Nb (bcc) sigma-5 (210)[001] symmetric tilt boundary containing C, most stable site, one solute atom per 0.98 nm² / r²SCAN / shortest C-Nb distance from the solute 2.25 Å / Bader partial charge of the C impurity atom -1.80 e / V_Vor(C solute) 10.8 Å3